Simulation summary

At the r²SCAN level, a Ga atom (bonded to 5 O; 3.57 Å from the defect) at interstitial H (charge -1; as a hydroxyl; nearest metals Ga at 2.2 Å, Zn at 2.2 Å, Ga at 2.5 Å, Zn at 2.6 Å and In at 3.1 Å) in amorphous 4:2:3 indium-gallium-zinc oxide (remark: such values missed their lab check; a learned potential made the glass; metals trap two of the electrons, and in HSE06 such forms are almost never as stable as charge +1; includes a lasting rearrangement of the glass) shows a ⁷¹Ga NMR quadrupolar coupling parameter C_Q of -11.3 MHz and an asymmetry ηQ of the quadrupole coupling tensor of 0.51.